Calculated properties

1. SrF₂(111), reaction Sr(HCOO)2* → Sr vacancy + Sr(HCOO)2(g) at a top Sr atom (originally bonded to 7 F), 1.29 nm² surface cell: r2SCAN+rVV10 (remark: not checked against measurements) desorption energy of the etch product 5.66 eV
2. fluorinated α-Al₂O₃(0001) with 10.2×10¹⁴ F/cm², reaction Al(CH3COO)2* + F* → Al vacancy + AlF(CH3COO)2(g) at a top Al atom (originally bonded to 3 F and 3 O), reconstructed surface, 1.37 nm² cell: r2SCAN+rVV10 (remark: not checked against measurements; the surface has many rebuilt forms, and lower ones may exist) desorption energy of the etch product 6.25 eV
3. MnCl2(10-14), reaction Mn(PEt3)2* + 2 Cl* → Mn vacancy + MnCl2(PEt3)2(g) at a top Mn atom (originally bonded to 5 Cl), 1.58 nm² cell: HSE06-D3(BJ)//r2SCAN+rVV10 (remark: not checked against measurements; a state may be metastable) desorption energy of the etch product 2.58 eV
4. β-ZrF₄(100) decorated with a single ZrF₄ unit, reaction ZrBr4* → ZrBr4(g) at the added Zr atom (originally bonded to 6 F), 1.54 nm² surface cell: ωB97M-V//r2SCAN+rVV10 (remark: not checked against measurements; a state may be metastable) desorption energy of the etch product 1.47 eV